Simulation summary

| compound | space group | functional | result |
|---|---|---|---|
| Y6PSe5 | C2/m | r2SCAN | average Bader charge of Y 1.71 e; average Bader charge of P -2.34 e; average Bader charge of Se -1.59 e |
| Cr2(NH3)6(NH2)3I3 | P63/mmc | r2SCAN | average on-site plus induced spin moment μ_s per Cr 2.9 μ_B |
| Ta2CP | P63/mmc | r2SCAN | DOS at the Fermi level (SOC included) 0.30 per eV per atom; cohesive energy including spin-orbit coupling 7.34 eV per atom |
| Co3Sb(PO4)4 | Pm | r2SCAN+U | elastic constant C46 -4.7 GPa |